{"formula": "ErTl3", "sg": "Pm-3m", "xc": "r²SCAN+rVV10", "remark": "not the ground state", "theoretical band gap [eV]": 0.00}
{"formula": "WCr10", "sg": "C2/m, monoclinic", "case": "-0.5% (010) biaxial strain", "xc": "HSEsol", "theoretical band gap [eV]": 0.00}
{"formula": "TaSe2", "sg": "R-3m", "case": "+2.4% uniaxial strain along [1-100]", "xc": "MS1", "theoretical band gap [eV]": 0.00, "experiment": "unstrained TaSe2 (2H, P63/mmc): band gap 0 eV (a metal, no gap)"}
{"formula": "TlAuSe", "sg": "Cmcm, orthorhombic", "case": "keeping the KAuSe lattice", "xc": "HSEsol", "theoretical band gap [eV]": 0.78}